transition-state theory on r²SCAN+rVV10 run on pristine Ru(0001), reaction [C5H14NSi]* + TiBr4 → Br* + [C5H14NSi]TiBr3* at a full inhibitor layer of (dimethylamino)trimethylsilane (bound by SiMe3(NMe2) → SiC5H14N* + ½ H2; 1.9 per nm²), A = 1.57 nm², P = 10 Pa (remark: not checked against measurements; from a constrained structure, not a true saddle; the adsorbed precursor is ionized, so this holds only at about one per cell; the rate leaves out the wait in a deeper state, so may be far too fast; the top may be a constrained point on the way into the layer; with estimated vibrations) finished: log10 of the prefactor of the reaction from the adsorbed state in s⁻¹ (400 °C) = 12.8, log10 of the rate constant of the reaction from the adsorbed state in s⁻¹ (400 °C) = 12.1
optB88-vdW//r²SCAN+rVV10 run on bare Mo(110), reaction MoO2Cl2 → MoO2Cl* + Cl* at a full inhibitor layer of iodoethane (bound by EtI → C2H5* + I*; 2.6 per nm²), 1.54 nm² cell (remark: not checked against measurements; a higher saddle may lie on the way; from a constrained structure, not a true saddle; the inhibitors move aside, over an unknown barrier) finished: transition-state energy (relative to the separated reactants) = -2.45 eV
transition-state theory on rev-vdW-DF2//r²SCAN+rVV10 run on amorphous HfO2 surface bearing 6.7 OH groups per nm², reaction Hf(NMe2)4 → HfC8H24N4(H)* (in which the surface's O-H bond parts, with what it took from the surface in brackets; Hf(NMe2)4 = tetrakis(dimethylamido)hafnium) at a full inhibitor layer of CF3C2H4SH (bound by CF3C2H4SH + OH* → C3H4SF3* + H2O; 3.3 per nm²), A = 1.19 nm², P = 10 Pa (remark: not checked against measurements; from a constrained structure, not a true saddle; one patch of a glass that a learned potential made; the product can fall back, so it assumes a further step that takes 1 s; with estimated vibrations) finished: log10 of the net rate per site in s⁻¹, ignoring competing reactions (150 °C) = -8.5, log10 of the net rate per site in s⁻¹, ignoring competing reactions (250 °C) = -10.9, log10 of the net rate per site in s⁻¹, ignoring competing reactions (350 °C) = -12.5
transition-state theory on rev-vdW-DF2//r²SCAN+rVV10 run on pristine Pt(111), reaction Hf(NMe2)4 → C8H23HfN4* + H* (by C-H scission; Hf(NMe2)4 = tetrakis(dimethylamido)hafnium) at a full inhibitor layer of acetic acid (bound by AcOH → C2H3O2* + ½ H2; 7.2 per nm²), less one molecule per cell,, A = 1.67 nm², P = 10 Pa (remark: not checked against measurements; a product has no bond to the surface, and might desorb; assumes that the H is carried off; from a constrained structure, not a true saddle; with estimated vibrations) finished: log10 of the net rate per site in s⁻¹, ignoring competing reactions (150 °C) = -11.2, log10 of the net rate per site in s⁻¹, ignoring competing reactions (250 °C) = -10.2, log10 of the net rate per site in s⁻¹, ignoring competing reactions (350 °C) = -9.5
transition-state theory on HSE06-D3(BJ)//r²SCAN+rVV10 run on amorphous Al2O3 (7.2 OH/nm²) after O-H* + RuCp2 → O-Ru(C5H5)* + CpH, reaction Ru(C5H5)* + H2 → RuH(C5H5)* + H* (with that H on an atom that held the fragment), A = 1.11 nm², P = 10 Pa (remark: not checked against measurements; a bond of the adsorbed molecule is much longer than in the gas; one patch of a glass that a learned potential made; the slab has a lower form) finished: Arrhenius activation energy of the reaction from the adsorbed state (250 °C) = 0.94 eV, log10 of the rate constant of the reaction from the adsorbed state in s⁻¹ (250 °C) = 4.1, log10 of the forward rate per site in s⁻¹, ignoring the reverse reaction (250 °C) = -5.5
transition-state theory on r²SCAN+rVV10 run on pristine W(110), H2 adsorbed on a full inhibitor layer of 1,3-dimethylimidazol-2-ylidene (bound by IMe → C5H7N2* + ½ H2; 3.4 per nm²), 1.48 nm² surface unit cell (remark: this method missed its lab check on layers' densities and losses) finished: log10 of the prefactor of molecular desorption in s⁻¹ (250 °C) = 12.2, log10 of the rate constant of molecular desorption in s⁻¹ (150 °C) = 12.7, log10 of the rate constant of molecular desorption in s⁻¹ (250 °C) = 12.6, log10 of the rate constant of molecular desorption in s⁻¹ (350 °C) = 12.5, log10 of the rate constant of molecular desorption in s⁻¹ (450 °C) = 12.4
ωB97M-V//r²SCAN+rVV10 run on O-Ru(EtCp)*-modified a-Ta2O5 (4.7 OH per square nanometre), the chemisorbed product of O-H* + Ru(EtCp)(dmpd) → O-Ru(EtCp)* + Hdmpd, reaction Ru(EtCp)* + H2 → RuH(EtCp)* + H* (with that H on an atom that held the fragment), 1.27 nm² surface unit cell (remark: not checked against measurements; one patch of a glass that a learned potential made; the precursor's own reaction is doubtful; the slab has a lower form) finished: transition-state energy (relative to the separated reactants) = 0.77 eV, reaction energy (from the separated reactants to the adsorbed products) = 0.09 eV
optB88-vdW//r²SCAN+rVV10 run on amorphous RuO2 film on Ru(0001) bearing 3.8 OH/nm² (model of the native oxide on Ru), tricarbonyl(1,3-cyclohexadiene)ruthenium adsorbed, 1.57 nm² surface unit cell (remark: not checked against measurements; a lower, reacted state exists; its electronic state is in doubt; one patch of a glass that a learned potential made) finished: molecular adsorption energy (negative if bound) = -1.06 eV